Calculated properties

Calculations on the Cd-Cu compound Cd5Cu (P4/mmm, tetragonal) with AM05 yield a volume of 18.8 Å³ per atom. Calculations on C7H10NO5P (P-1, triclinic) (at 2 GPa) with M06-SX yield a mean electron effective mass of 2.00 electron masses. Calculations on Mg5HgS4Se2 (P3m1) (-3% biaxial strain in the (11-20) plane) with LAK yield a hole mass (harmonic mean over directions) of 0.580 m_e and a median energy of the optical transitions of 7.227 eV. Calculations on the Co-Au-Cu-Bi compound CoAuCuBi3 (P-3m1, trigonal) (-0.8% biaxial strain in the (11-20) plane) with MACE-MPA-0 (machine-learned potential) yield a volume of 22.3 Å³ per atom. Calculations on the Pd-Sn compound Pd5Sn (Pmmn, orthorhombic) with r²SCAN yield a formation energy of -0.36 eV per atom. Calculations on Ca2Co3P (calcium cobalt phosphide) (R-3m, rhombohedral) with LDA yield a density of states within about 0.2 eV of the Fermi level of 1.093 states/eV per atom, a spin polarisation near the Fermi level of -32.12 % and a largest spin moment on one atom of 0.270 μB. Calculations on the Nb-Au-Ag compound NbAu6Ag (C2/m, monoclinic) (-1.2% uniaxial strain along [001]) with r²SCAN yield a volume of 17.4 Å³ per atom. With GGA-PBEsol, we obtain for CdMnTe2 (Cm) a mean electron effective mass of 1.22 electron masses. Calculations on ZrTaMo2S8 (zirconium tantalum molybdenum sulfide) (Pmm2, orthorhombic) with rev-vdW-DF2 yield a volume of 19.2 Å³ per atom. Calculations on C5FeO5 (C2/c) with evGW0@r2SCAN yield a calculated band gap of 6.78 eV. With PET-OMat-S (machine-learned potential), we obtain for UCu2Si2 (uranium copper silicide) (P4/nmm, tetragonal) a shear modulus (Hill average) of 53.92 GPa, a Young's modulus (Hill average) of 140.7 GPa, an elastic constant C11 of 180.9 GPa, an elastic constant C12 of 81.03 GPa, an elastic constant C13 of 97.45 GPa and an elastic constant C33 of 168.8 GPa. Calculations on the Pd-Au compound Pd4Au5 (C2/m, monoclinic) with PET-MAD-S 1.6 (machine-learned potential) yield a volume of 16.5 Å³ per atom. With r²SCAN, we obtain for the Co-Ga-Al compound CoGaAl (P42/mmc, tetragonal) (+1% uniaxial strain along [001]) a density of states within about 0.2 eV of the Fermi level of 0.468 states/eV per atom, an energy relative to the unstrained cell of 1.350 meV/atom and a uniaxial stress, positive in tension of 2.958 GPa. Calculations on PZO (R-3, rhombohedral) with evGW0@r2SCAN yield a calculated band gap of 4.25 eV. Calculations on ordered In2P0.5Sb0.5Bi (I-4, tetragonal) with PET-OMAD-S (machine-learned potential) yield a shear modulus (Hill average) of 17.74 GPa, a Young's modulus (Hill average) of 46.49 GPa, an elastic constant C11 of 56.23 GPa, an elastic constant C12 of 33.68 GPa, an elastic constant C13 of 33.02 GPa and an elastic constant C33 of 55.55 GPa. Calculations on ordered In0.75Ga0.25Se (R3m, rhombohedral) (+2% biaxial strain in the (0001) plane) with HSE06+D3 yield a calculated smallest direct gap of 0.842 eV, an energy relative to the unstrained cell of 5.689 meV/atom and a mean in-plane stress, positive in tension of 1.670 GPa.